Formula & Symmetry & Case & Theory & Remark & Result & experiment \\
\hline
triiron silicide (Fe₃Si) & Fm3̄m, cubic & - & RPBE+SOC & - & density of electronic states g(E) within roughly 0.2 eV on either side of the Fermi level 0.740 states/eV per atom; mean carrier speed at the Fermi energy 2.531 10⁵ m/s; maximum spin magnetic moment on a single atom 2.561 μB & ordered moment = 2.2 μB (DO3, for Fe, B site) \\
Mo₂O₃Se₃ & Cmm2, orthorhombic & pressure: 4 GPa & DFT (PBEsol) & - & volume per atom 21 Å3/atom & - \\
CuAuTe & Cmcm, orthorhombic & - & PBEsol+D3(BJ) & - & density of electronic states g(E) within roughly 0.2 eV on either side of the Fermi level 0.223 states/eV per atom & - \\
ZnCo2Te4 & Fd-3m & - & DFT (PBE) & - & density of electronic states g(E) within roughly 0.4 eV on either side of the Fermi level 0.506 states/eV per atom & - \\
La₂FeAlO₆ & P4/mmm, tetragonal & pressure: 6 GPa & TPSS & doubtful & net spin moment 0.2 Bohr magnetons per atom & - \\
carbon (C) & Fd3̄m, cubic & -1.5% (001) biaxial strain & DFT-LDA & - & total energy per atom referenced to zero strain 9.679 meV per atom; average in-plane stress (tensile positive) -19.23 GPa & - \\
CrMoN2 & P-3m1 & +3% biaxial strain in the (0001) plane & DFT (PBE) & doubtful & unit-cell edge length a 2.879 Å; lattice parameter c 5.314 Å; ρ 7.662 g/cm^3; average nearest-neighbor distance 2.100 Å; minimum first-shell distance around N 2.071 Å; distance from N to its farthest first-shell neighbor 2.187 Å & - \\
CsNaF₂ & R3̄m, rhombohedral & +0.5% (0001) biaxial strain & r2SCAN meta-GGA & doubtful & harmonic average of the effective mass of holes over crystal directions 2.429 m_0 & - \\